Simulation summary

A Ga atom (bonded to 4 O at 1.80 to 1.91 Å) in low-density a-InGaZnO₄ model with ρ = 4.75 g·cm⁻³ (defect-free, quenched sample 6) was studied in r2SCAN (remark: such values missed their lab check; a learned potential made the glass), where its gallium-71 quadrupolar coupling C_Q equals -24.9 MHz and its asymmetry parameter of the nuclear quadrupole interaction equals 0.67.

Within r2SCAN, a Ga atom (neighbours O at 1.87, 1.89, 2.01 and 2.04 Å; H at 1.65 Å; nearest metal Ga at 2.79 Å; 1.65 Å from the defect) at an O vacancy holding one H (charge +1; as H on metal; the missing O was bonded to 3 Ga; nearest metals Ga at 1.8 Å, Ga at 2.0 Å, Ga at 2.9 Å, Ga at 3.0 Å and Ga at 3.4 Å) in non-crystalline Ga₂O₃ (remark: such values missed their lab check; a learned potential made the glass) is found to have a gallium-71 quadrupolar coupling C_Q of -24.4 MHz and an asymmetry parameter of the nuclear quadrupole interaction of 0.29.

Within LAK on r2SCAN geometries, a Ga atom (bonded to 5 O at 1.86 to 2.01 Å) in amorphous InGaZnO_x (In/Ga/Zn molar ratio 1/2/1) (defect-free, quenched sample 3) (remark: such values missed their lab check; a learned potential made the glass) is found to have a gallium-71 quadrupolar coupling C_Q of 8.1 MHz.

Within HSE06 on r2SCAN geometries, a Ga atom (bonded to 4 O at 1.79 to 1.93 Å) in amorphous InGaZnO_x (In/Ga/Zn molar ratio 1/3/6) (defect-free, quenched sample 1) (remark: such values missed their lab check; a learned potential made the glass) is found to have a gallium-71 quadrupolar coupling C_Q of 22.4 MHz.